Simulation summary

* clean W(110), reaction [C8H18O3P]H* + MoCl5 → [C8H18O3P]MoCl4* + HCl at a full inhibitor layer of octylphosphonic acid (bound by OctPO3H2 → PC8H18O3* + ½ H2; 5.4 per nm²), A = 1.48 nm², P = 10 Pa: transition-state theory on r2SCAN+rVV10 (remark: not checked against measurements; each molecule is taken to wait as the bound ion; from a constrained structure, not a true saddle; the adsorbed precursor is ionized, so this holds only at about one per cell; with estimated vibrations) lg(A/s⁻¹) for the forward reaction of the adsorbed reactant, T = 400 °C 11.4, log10 of the forward rate constant from the adsorbed state (s⁻¹) at 400 °C -12.3
* clean Ru(0001), reaction [C7H8N]* + Ru(tmm)(CO)3 → [C7H8N]Ru(tmm)(CO)2* + CO (Ru(tmm)(CO)3 = tricarbonyl(trimethylenemethane)ruthenium) at a full inhibitor layer of p-toluidine (bound by toluidine → C7H8N* + ½ H2; 1.9 per nm²), A = 1.57 nm², P = 10 Pa: transition-state theory on r2SCAN+rVV10 (remark: not checked against measurements; an unconfirmed saddle; with estimated vibrations) lg(A/s⁻¹) for the forward reaction of the adsorbed reactant, T = 250 °C 12.5, log10 of the forward rate constant from the adsorbed state (s⁻¹) at 250 °C -2.1
* hydroxylated α-cristobalite SiO₂(101) (4.9 single silanols/nm²), reaction O-H* + Hf(MeCp)2Me(OMe) → O-Hf(MeCp)2(OMe)* + CH4 (Hf(MeCp)2Me(OMe) = methoxo(methyl)bis(methylcyclopentadienyl)hafnium), A = 1.63 nm², P = 10 Pa: transition-state theory on r2SCAN+rVV10 (remark: this method missed its lab check on sticking probabilities; an upper limit; with estimated vibrations) lg(A/s⁻¹) for the forward reaction of the adsorbed reactant, T = 250 °C 10.8, log10 of the forward rate constant from the adsorbed state (s⁻¹) at 250 °C 3.2
* amorphous WO3 with 4.1 OH per nm² (a model of tungsten's native oxide), carrying the product of Mo(C6H6)2 → Mo(C6H6)* + C6H6, reaction Mo(C6H6)* + H2 → MoH(C6H6)* + H* (with that H on an atom that held the fragment), 1.46 nm² cell, gas at 10 Pa: transition-state theory on r2SCAN+rVV10 (remark: not checked against measurements; a higher saddle may lie on the way; a lower path may exist; a spin crossing wasn't calculated; its electronic state is in doubt; one patch of a glass that a learned potential made; the precursor's own reaction is doubtful; with estimated vibrations) lg(A/s⁻¹) for the forward reaction of the adsorbed reactant, T = 250 °C 13.2, log10 of the forward rate constant from the adsorbed state (s⁻¹) at 250 °C 3.4
* clean Cu(111), reaction Hf(NMe2)4 → C8H23HfN4* + H* (by C-H scission; Hf(NMe2)4 = tetrakis(dimethylamido)hafnium) at a full inhibitor layer of octylphosphonic acid (bound by OctPO3H2 → PC8H18O3* + ½ H2; 5.4 per nm²), less one molecule per cell,, A = 1.48 nm², P = 10 Pa: transition-state theory on r2SCAN+rVV10 (remark: not checked against measurements; from a constrained structure, not a true saddle; the inhibitors move aside, over an unknown barrier; the reference layer relaxed to a lower form; with estimated vibrations) lg(A/s⁻¹) for the forward reaction of the adsorbed reactant, T = 250 °C 9.9, log10 of the forward rate constant from the adsorbed state (s⁻¹) at 250 °C -34.1
* non-crystalline Al₂O₃ with 7.2 surface OH groups per square nanometer, reaction WOCl4 → WOCl3* + Cl* at a full inhibitor layer of aniline (bound by aniline + OH* → C6H6N* + H2O; 4.5 per nm²), less one molecule per cell,, A = 1.11 nm², P = 10 Pa: transition-state theory on r2SCAN+rVV10 (remark: not checked against measurements; from a constrained structure, not a true saddle; one patch of a glass that a learned potential made; the slab has a lower form; with estimated vibrations) lg(A/s⁻¹) for the forward reaction of the adsorbed reactant, T = 400 °C 12.1, log10 of the forward rate constant from the adsorbed state (s⁻¹) at 400 °C -4.2
* clean Co(0001), reaction Hf(MeCp)2Me2 → Hf(MeCp)Me2* + MeCp* (Hf(MeCp)2Me2 = dimethylbis(methylcyclopentadienyl)hafnium), A = 1.47 nm², P = 10 Pa: transition-state theory on r2SCAN+rVV10 (remark: this method missed its lab check on sticking probabilities; from a constrained structure, not a true saddle; with estimated vibrations) lg(A/s⁻¹) for the forward reaction of the adsorbed reactant, T = 250 °C 13.3, log10 of the forward rate constant from the adsorbed state (s⁻¹) at 250 °C 1.4
* non-crystalline HfO₂ with 6.7 surface OH groups per square nanometer, reaction HfCl4 → HfCl3* + Cl* at a full inhibitor layer of dichlorodimethylsilane (bound by SiMe2Cl2 + H* → SiC2H6Cl* + HCl; 3.3 per nm²), A = 1.19 nm², P = 10 Pa: transition-state theory on r2SCAN+rVV10 (remark: not checked against measurements; an unconfirmed saddle; one patch of a glass that a learned potential made; with estimated vibrations) lg(A/s⁻¹) for the forward reaction of the adsorbed reactant, T = 250 °C 12.7, log10 of the forward rate constant from the adsorbed state (s⁻¹) at 250 °C -5.8
* TiN(111), with a full layer of O in the places of the next N, and H on one O in three, reaction O-[C6H11]* + Hf(NMe2)4 → O-Hf(NMe2)3* + [C6H11]NMe2 (Hf(NMe2)4 = tetrakis(dimethylamido)hafnium) at a full inhibitor layer of 3-hexyne (bound by hexyne + H* → C6H11*; 3.1 per nm²), 1.62 nm² cell, gas at 10 Pa: transition-state theory on r2SCAN+rVV10 (remark: not checked against measurements; from a constrained structure, not a true saddle; other bonds change too; with estimated vibrations) lg(A/s⁻¹) for the forward reaction of the adsorbed reactant, T = 250 °C 9.9, log10 of the forward rate constant from the adsorbed state (s⁻¹) at 250 °C -48.9
* non-crystalline InGaZnO₄ with 6.9 surface OH groups per square nanometer, reaction O-H* + HfCp(NMe2)3 → O-Hf(C5H5)(NMe2)2* + HNMe2 (HfCp(NMe2)3 = (cyclopentadienyl)tris(dimethylamido)hafnium), A = 1.16 nm², P = 10 Pa: transition-state theory on r2SCAN+rVV10 (remark: this method missed its lab check on sticking probabilities; a lower path may exist; one patch of a glass that a learned potential made; the slab has a lower form; with estimated vibrations) lg(A/s⁻¹) for the forward reaction of the adsorbed reactant, T = 250 °C 13.0, log10 of the forward rate constant from the adsorbed state (s⁻¹) at 250 °C 2.9